At the PBEsol level, the Σ17 (223) boundary between NaCl-type MgO grains tilted symmetrically about [1-10] (remark: from thin grains and few k-points, so it can be tenths of an eV off; the two grains' band edges are offset, which narrows the gap) shows a highest occupied level relative to the bulk valence band maximum of 0.37 eV and a lowest empty level relative to the bulk conduction band minimum of -0.84 eV.
At the PBEsol level, the (331)[1-10] symmetric tilt grain boundary in rutile SnO2 (remark: from thin grains and few k-points, so it can be tenths of an eV off; the two grains' band edges are offset, which narrows the gap; a lower structure may exist) shows a highest occupied level relative to the bulk valence band maximum of 0.18 eV and a lowest empty level relative to the bulk conduction band minimum of 0.04 eV.